DFT results

Crystal & Symmetry & Case & Theory & Remark & Result & measured \\
\hline
tantalum disilicide & P3_212 & Li_Ta defect, 1 in 9 & r²SCAN+rVV10 & - & density of states within about 0.4 eV of the Fermi energy 0.257 states/eV per atom & - \\
AlNi4Zr5 & P4/m & zirconium-site vanadium (4-fold site), 1 in 15 & HSE06 & - & density of states within about 0.4 eV of the Fermi energy 0.479 states/eV per atom; degree of spin polarisation around EF 0.39 %; net spin magnetic moment per cell 3.186 Bohr magnetons; maximum site-projected spin moment 2.854 Bohr magnetons & - \\
TaTe2 & P-6m2 & - & r²SCAN+D3(BJ) & - & density of states within about 0.4 eV of the Fermi energy 0.689 states/eV per atom & - \\
C15 ytterbium dialuminide & - & Cd_Al defect, 1 in 16 & r²SCAN+rVV10 & - & density of states within about 0.4 eV of the Fermi energy 3.074 states/eV per atom & - \\
AgLa2Ni4P3 & P-4m2 & neutral Ag_Ni defect (site 1 of 3), 30-atom cell & r²SCAN+rVV10 & - & density of states within about 0.4 eV of the Fermi energy 0.474 states/eV per atom & - \\
CuGaIrPd & F-43m & Cd_Ga defect, 1 in 8 & PBEsol & - & density of states within about 0.4 eV of the Fermi energy 0.508 states/eV per atom & - \\
PdPtZr6 & Pm-3 & neutral Zr_Pt defect, 32-atom cell & HISS & - & density of states within about 0.4 eV of the Fermi energy 0.876 states/eV per atom & - \\
Au4Ir3La8Pd & R-3m & neutral Pd_Au defect (site 1 of 2), 32-atom cell & HSE12 & - & density of states within about 0.4 eV of the Fermi energy 0.461 states/eV per atom & - \\
N11OTa6Y3 & Amm2 & close pair & HISS & - & density of states within about 0.4 eV of the Fermi energy 0.138 states/eV per atom & - \\
MgPPt & Pmc2_1 & C_P defect (site 1 of 2), 1 in 8 & r²SCAN-L & - & density of states within about 0.4 eV of the Fermi energy 0.222 states/eV per atom & - \\
FeMnP2Zr & I-4m2 & Ti_Zr defect, 1 in 5 & r²SCAN+SOC & - & density of states within about 0.4 eV of the Fermi energy 0.563 states/eV per atom & - \\
Al3Au8La3 & P-1 & neutral Au_Al defect (8-fold site), 28-atom cell & HISS & - & density of states within about 0.4 eV of the Fermi energy 0.400 states/eV per atom & - \\
Al3W & Pmm2 & Mo_W defect, 1 in 8 & HSE06 & - & density of states within about 0.4 eV of the Fermi energy 0.252 states/eV per atom & - \\
C5MoSi2Ti2 & R3m & - & LDA & - & density of states within about 0.4 eV of the Fermi energy 0.362 states/eV per atom & - \\
Pt2RhY & P4/mmm & neutral Pt_Y defect, 32-atom cell & PBEsol & - & density of states within about 0.4 eV of the Fermi energy 0.882 states/eV per atom & - \\
Mg4PtSn & R-3m & In substituting for Mg (10-fold site), 3.57% In & PBEsol & doubtful: the k-mesh, or the interpolation on it, may be too coarse & density of states within about 0.4 eV of the Fermi energy 0.378 states/eV per atom & - \\
L12 MnNi3 & - & - & r²SCAN+rVV10 & - & density of states within about 0.4 eV of the Fermi energy 0.674 states/eV per atom; degree of spin polarisation around EF -24.34 %; maximum site-projected spin moment 3.614 Bohr magnetons & ordered moment 3.18 μB (for Mn, ordered alloy, average Mn moment) \\
Au2Sn2Sr3 & C2/m & neutral Vac_Sn defect, 28-atom cell & r2SCAN & - & density of states within about 0.4 eV of the Fermi energy 0.472 states/eV per atom & - \\
LaCu2Sb2Se2O4 & I4/mmm & Au substituting for Cu, 1 in 8 & rVV10 & - & density of states within about 0.4 eV of the Fermi energy 0.297 states/eV per atom & - \\
LaRh6Sn4 & P-6m2 & In_Sn defect (6-fold site), 25% In & HISS & - & density of states within about 0.4 eV of the Fermi energy 0.344 states/eV per atom & - \\
AuIr2Zn4 & Cmmm & neutral Vac_Au defect, 28-atom cell & rMS-RPBEl & - & density of states within about 0.4 eV of the Fermi energy 0.322 states/eV per atom & - \\
lautite (AsCuS) & - & Pb_As defect, 1 in 16 & HSE06 & - & density of states within about 0.4 eV of the Fermi energy 0.120 states/eV per atom & - \\
Al3HfIr4 & P4/mmm & neutral Vac_Hf defect, 32-atom cell & r2SCAN & - & density of states within about 0.4 eV of the Fermi energy 0.267 states/eV per atom & - \\
Pd3V2 & I4/mmm & Co_Pd defect (next to 4 Pd and 8 V), 1 in 15 & r²SCAN+rVV10 & - & density of states within about 0.4 eV of the Fermi energy 0.906 states/eV per atom & - \\
Cu11NiSn4 & Pmm2 & neutral Sn_Cu defect (site 1 of 6), 32-atom cell & PBEsol & - & density of states within about 0.4 eV of the Fermi energy 0.282 states/eV per atom & - \\
Ag8Ba3Ga3 & P-1 & neutral Vac_Ba defect (18-fold site), 28-atom cell & r2SCAN & - & density of states within about 0.4 eV of the Fermi energy 0.428 states/eV per atom & - \\
PtSSe & P3m1 & - & GFN1-xTB (tight binding) & - & density of states within about 0.4 eV of the Fermi energy 0.196 states/eV per atom & - \\
Ga4La2SnZn3 & C222 & - & PBEsol & - & density of states within about 0.4 eV of the Fermi energy 0.309 states/eV per atom & - \\
Cu2MnGaSe4 & I-42m & neutral Cu-on-Mn antisite, 32-atom cell & PBEsol & - & density of states within about 0.4 eV of the Fermi energy 0.439 states/eV per atom; degree of spin polarisation around EF 35.73 %; net spin magnetic moment per cell 11.05 Bohr magnetons; maximum site-projected spin moment 3.825 Bohr magnetons & - \\
perovskite IrO3Sr & Pnma & - & HSE06 & - & density of states within about 0.4 eV of the Fermi energy 0.370 states/eV per atom & - \\
CrTiHfN3 & P3m1 & neutral Cr vacancy, 24-atom cell & LAK & not the ground state & density of states within about 0.4 eV of the Fermi energy 0.291 states/eV per atom; degree of spin polarisation around EF -9.42 %; net spin magnetic moment per cell 6.225 Bohr magnetons; maximum site-projected spin moment 2.550 Bohr magnetons & - \\
Mo2NbSe2Te4 & P3m1 & - & HISS & - & density of states within about 0.4 eV of the Fermi energy 0.393 states/eV per atom & - \\